Simulation summary

With r2SCAN meta-GGA, we obtain for AlMgSr2 (No. 123) a quadrupole coupling size (Mg) of 1.28 MHz, a highest NQR line (Mg) of 0.384 MHz, a field gradient Vzz (Al) of -0.94 ×10²¹ V/m², a field gradient's asymmetry (Al) of 0.00, a quadrupole coupling size (Al) of 3.34 MHz and a highest NQR line (Al) of 1.00 MHz.